First-principles data

Task: estimate the r2SCAN+rVV10 result for AuSO4 (space group P-1) (300 K).
Answer: frequency below which heat is carried (90%) 195 cm-1